Formula	Symmetry	Functional	Bulk modulus K [GPa]
MgGe2F6	Pmn21	r2SCAN+rVV10	30
CoMoTe4	P63/mmc	r2SCAN+rVV10	46
NbSiTe	No. 129	r2SCAN+D4	54
Zn3Mn4GeN8	No. 160	DFT-r2SCAN	162
Cs2Sn2Te5	No. 15	r2SCAN+rVV10	11
SrAl2GeO6	No. 149	DFT-r2SCAN	124
NaSnBi3	No. 11	DFT-r2SCAN	22
WPt3	P63/mmc	DFT-r2SCAN	301
CdAu2SnS4	No. 112	DFT-r2SCAN	26
Rb2Al4SnTe8	No. 5	DFT-r2SCAN	15
NaBa2InTe3	No. 160	DFT-r2SCAN	15
vulcanite CuTe	Pmmn	r2SCAN+D4	27
CuAsS	No. 44	r2SCAN+rVV10	82
Mg3HgS8	No. 148	r2SCAN+rVV10	68
ZnIn3N4	No. 215	r2SCAN+rVV10	141
WOs2Al3Ge2	No. 123	DFT-r2SCAN	212
NaNbSb2O6	Pa-3	r2SCAN+U	66
Nb2MoSe	P42/nbc	DFT-r2SCAN	195
PbCdSiSe4	No. 43	r2SCAN+rVV10	33
CuSbI	No. 166	r2SCAN+rVV10	23
Y5HfN6	No. 12	DFT-r2SCAN	186
KNa4Ca4(AsO4)4F	P1	DFT-r2SCAN	69
Co2MnSn	Fm-3m	DFT-r2SCAN	173
V2CoNi	No. 123	DFT-PBEsol	239
Ga8Sn3Te17	No. 6	r2SCAN+rVV10	20
NaVMo2Se6	No. 193	DFT-r2SCAN	39
Co3Te8	No. 148	r2SCAN+rVV10	62
wurtzite GeSi	P63mc	r2SCAN+rVV10	86
GaAlP2	No. 122	DFT-r2SCAN	89
Ag4Pd4Au2Po4Te7	R-3m	r2SCAN+rVV10	80
ZnBeTe2	I-42d	r2SCAN+rVV10	56
Si3C	No. 115	r2SCAN+rVV10	133